Q: What does HSE06 hybrid DFT give for Ba2LuBiO6 (#148)?
A: The calculated least direct gap is 3.52 eV and the calculated band gap with spin-orbit coupling is 3.38 eV.

Q: What does HSE06 hybrid DFT give for LiSbSe2 (#62)?
A: The calculated least direct gap is 2.00 eV and the calculated band gap with spin-orbit coupling is 1.79 eV.

Q: What does r2SCAN meta-GGA give for interstitial Ne in BaNiGe (Pnma)?
A: The binding energy of one added Ne atom is -1.26 eV, the volume that one added Ne atom takes up is 14.3 Å³ and the change of the cell's net moment with one Ne atom added is 0.00 μB.

Q: What does HSE06 with spin-orbit coupling where it matters, over all directions give for pyrochlore lanthanum stannate?
A: The mean electron mass is 0.35 m_e.